Computed values

Compound  System  Theory  Mean length of its Cu-Cu bonds to the surface (before the kick) [Å]  Mean length of its Cu-Cl bonds to the surface (before the kick) [Å]  Bader charge of the kicked Cu (before the kick) [e]  Mean Bader charge of the Cl bonded to it (before the kick) [e]  Mean Bader charge of the Cu bonded to it (before the kick) [e]
initially bare Cu(100), then modified (added Cl: 7.9 per nm²)  recoil ejection of Cu from the surface, kick along the outward normal to the Cu atom, which has 8 Cu-Cu and 2 Cu-Cl bonds to the surface and lies 1.66 Å below the highest atom, 1.01 nm² cell at 0 K  r²SCAN  2.53  2.44  0.25  -0.53  0.13